Simulation summary

When Cd2MgTe3 (Imm2) (carriers: holes, per-atom: 0.05) is calculated with r2SCAN meta-GGA, the r2SCAN superconducting transition temperature at a doping of 0.05 holes per atom is 0.0 K, the anisotropic Tc at a doping of 0.05 holes per atom (r2SCAN) is 0.0 K, the r2SCAN electron-phonon coupling constant λ at a doping of 0.05 holes per atom is 0.221 and the r2SCAN ωln for hole doping of 0.05 per atom is 6.3 meV.
When Ag2HgS2Se2Si (C2) (carriers: holes, per-atom: 0.05) is calculated with r2SCAN meta-GGA (remark: the doped crystal may be unstable), the r2SCAN superconducting transition temperature at a doping of 0.05 holes per atom is 3.5 K, the anisotropic Tc at a doping of 0.05 holes per atom (r2SCAN) is 4.0 K, the r2SCAN electron-phonon coupling constant λ at a doping of 0.05 holes per atom is 0.935 and the r2SCAN ωln for hole doping of 0.05 per atom is 5.5 meV.
When Al2SnTe (I-42d) (carriers: holes, per-atom: 0.05) is calculated with r2SCAN meta-GGA, the r2SCAN superconducting transition temperature at a doping of 0.05 holes per atom is 1.8 K, the anisotropic Tc at a doping of 0.05 holes per atom (r2SCAN) is 1.8 K, the r2SCAN electron-phonon coupling constant λ at a doping of 0.05 holes per atom is 0.55 and the r2SCAN ωln for hole doping of 0.05 per atom is 11.4 meV.
We ran r2SCAN meta-GGA on GaS (R3m) (carriers: holes, per-atom: 0.05) and found that its r2SCAN superconducting transition temperature at a doping of 0.05 holes per atom is 0.2 K, its anisotropic Tc at a doping of 0.05 holes per atom (r2SCAN) is 0.2 K, its r2SCAN electron-phonon coupling constant λ at a doping of 0.05 holes per atom is 0.348 and its r2SCAN ωln for hole doping of 0.05 per atom is 12.5 meV.